Calculated properties

cubic NpCo$_2$ [#227], substitutional Ni impurity at the Co site (Ni$_{Co}$), 1/16 substitution by PBEsol => ΔE$_{sub}$ 0.01 eV
monoclinic IrCu$_2$O$_5$ [#15], substitutional N impurity at the O site (N$_{O}$) (2-fold site), 1/30 substitution by r2SCAN => density of states N(E) averaged over approximately E$_F$ ± 0.4 eV 0.616 states/eV per atom